Q: What does r2SCAN give for a Cr interstitial defect in TaB2 (P6/mmm, #191) (remark: not checked against measurements; the ideal crystal is unstable in this method; it pushes an atom of B off its site)?
A: The solution energy of Cr relative to bulk Cr is 6.82 eV.

Task: estimate the ωB97M-V/SMD//B3LYP-D4 result for the Si-O bond-breaking step in the etching of borosilicate glass by aqueous H3PO4 + H3O⁺ (cluster model Si(OH)3-OB(OH)2) (3 further explicit waters, etchant at 1 mol/L, its parts already together, associative path) (remark: this method missed its lab check).
Answer: electronic energy of the post-reaction complex with respect to the separated reactants -57.8 kJ mol⁻¹

Q: What does HSE06 at r2SCAN's lattice give for a complex of a B-for-Al substitution and an Y-for-Al substitution in wurtzite AlN (P63mc, #186) (charge +1, Cs symmetry)?
A: The shortest B–N bond length at the defect is 1.457 Å.

Task: estimate the TASK on r2SCAN geometries result for Si3Ge (space group P-4m2) in which Pb replaces 1.04% of the Si atoms (3.8×10²⁰ cm⁻³) (ordered alloy, periodic array of neutral dopants, site beside 2 Si and 2 Ge, at the undoped r2SCAN lattice, site symmetry mm2, no spin-orbit coupling) (remark: not checked against measurements; another form is close in energy, and other methods may prefer it).
Answer: cell volume times rms matrix element of the dopant potential between conduction states separated by 0.57 Å⁻¹ and lying 0.21 eV from the band edge 51 eV Å³

Task: estimate the HSE06 on r2SCAN geometries result for an O atom (of a hydroxyl; neighbours Ga at 1.92 Å (which has 4 O), Ga at 2.17 Å (5 O), In at 2.37 Å (6 O); H at 0.994 Å; 0.99 Å from the defect) at interstitial H (charge +1; as a hydroxyl; nearest metals Ga at 2.2 Å, Ga at 2.5 Å, In at 2.7 Å, In at 2.8 Å and Ga at 2.8 Å) in amorphous In-Ga oxide (In:Ga = 2:1) (remark: such values missed their lab check; a learned potential made the glass).
Answer: C_Q(¹⁷O) 4.67 MHz and electric-field-gradient (EFG) asymmetry η 0.68

Task: estimate the harmonic transition-state theory on r2SCAN+rVV10//rev-vdW-DF2 result for the reaction N2H4* → NH2NH* + H* on Ir(111) precovered with 1.9 hfac per nm² (1.61 nm² cell, hfac: hexafluoroacetylacetonate) (remark: the same calculation in rev-vdW-DF2 missed its lab check on clean surfaces' barriers; the barrier may be too high, as the path starts above the reactants' lowest state; any barrier to entering the layer is left out).
Answer: log10(s_r) at 300 °C, with s_r the reactive sticking coefficient without blocking by the layer 0.0

Q: What does HSE06 give for a complex of a Li-for-Ga substitution and a vacancy on the O sublattice in β-Ga2O3 (C2/m, #12) (on the Ga site with 6 O neighbours at a mean 2.00 Å and the O site with 3 Ga neighbours at a mean 1.87 Å, net spin 1 μB at charge -1 and 0 μB at charge -2, in a metastable form at charge -1) (remark: one charge is never the lowest (negative U); the host also self-traps holes; such energies were too low in their lab check)?
A: The E_em^vert (h⁺ capture, initial q = -2) is 1.32 eV and the vertical photoionization energy for hole emission from charge state -1 is 4.00 eV.

Q: What does RPBE//r2SCAN+rVV10 give for the reaction Si-H* + Ni(acac)2 → Si-Ni(acac)* + Hacac (ligand exchange on a hydrogen-ended surface) on Si(100)-(2×1) with H-Si-Si-H surface dimers (1.18 nm² cell) (remark: not checked against measurements)?
A: The E_a,overall incl. desorption (largest energy increase from any state to a later one) is 1.88 eV.

Task: estimate the r2SCAN result for an O atom (bonded to 3 In and 1 Ga; 3.80 Å from the defect) at interstitial H (charge -1; as H on metal; nearest metals Zn at 1.6 Å, In at 2.0 Å, In at 2.7 Å, Ga at 3.1 Å and In at 3.4 Å) in amorphous mixed oxide of indium, gallium and zinc in the atomic proportions 3:1:1 (remark: not checked against measurements; a learned potential made the glass; usually not the lowest form at this charge; without the cell's charged background, about 0.2 eV higher per unit of positive charge; with the core hole its sign may differ).
Answer: O 1s BE shift (initial state only) vs. mean O BE of the defect-free film -0.66 eV and initial-state ΔBE(O 1s) vs. the same atom without the defect -0.47 eV

Q: What does binary-encounter-Bethe (BEB) theory on G0W0 levels//ωB97X-D3(BJ) give for gaseous W(C2Me2)(CO)5 (name: (2-butyne)pentacarbonyltungsten) (remark: not checked against measurements)?
A: The σ_max (total electron-impact ionization) is 32.0 Å² and the electron energy at the ionization cross section maximum is 80 eV.

Task: estimate the transition-state theory on ωB97M-V//r2SCAN+rVV10 result for the reaction H2O(g) → OH* + H* (dissociative adsorption) at the two atoms of one dimer (bare C and bare C) on diamond(001)-2x1, H-covered except at the site (1.01 nm² cell) (remark: r2SCAN+rVV10 missed its lab check on barriers).
Answer: log10 r (r in s⁻¹ per free site), from the gas phase at 1 Torr and 700 °C -1.3, log10 r (r in s⁻¹ per free site), from the gas phase at 1 Torr and 900 °C -0.6, log10 r (r in s⁻¹ per free site), from the gas phase at 1 Torr and 1100 °C -0.1 and log10 k_ads→TS (k in s⁻¹) at 700 °C 6.0

Q: What does r2SCAN with half a core hole give for an O atom (neighbours Ga at 1.83 Å (which has 4 O), Zn at 1.91 Å (4 O), Ga at 1.91 Å (5 O)) in non-crystalline Ga-Zn oxide of metal composition Ga:Zn = 5:1 (defect-free, quenched sample 3, 1 eV broadening, energy scale calibrated to ZnO's measured peak) (remark: such values missed their lab check; a learned potential made the glass)?
A: The leading-edge position of the O K-edge XAS at σ_abs = 0.25 Mb is 532.36 eV, the absorption-weighted mean photon energy ⟨E⟩ at the O K edge from 528 to 548 eV is 539.24 eV, the O K-edge XAS peak position (1st of 4 peaks) is 535.5 eV, the O K-edge NEXAFS peak energy (2nd peak out of 4) is 538.6 eV, the photon energy at the 3rd of 4 O K-edge absorption maxima is 541.5 eV and the energy position of peak 4 of 4 in the O K-edge X-ray absorption near-edge structure is 543.9 eV.